Calculated properties

Formula & Symmetry & Method & K$_{0}$ [GPa] \\
\hline
SnBaLi$_{2}$ & #59 & r²SCAN & 24 \\
Ga$_{4}$Ru$_{4}$MnZr & #123 & r²SCAN & 175 \\
NaGa4PbSb3 & P-43m & r²SCAN+rVV10 & 46 \\
Ir$_{4}$PbTe$_{3}$ & #194 & r²SCAN & 155 \\
Pt2MnAl & I4/mmm & r²SCAN & 197 \\
CoNbB & #189 & r²SCAN & 264 \\
ReRuO$_{4}$ & #30 & r²SCAN & 249 \\
brannerite-type MgV2O6 & C2/m & r²SCAN & 59 \\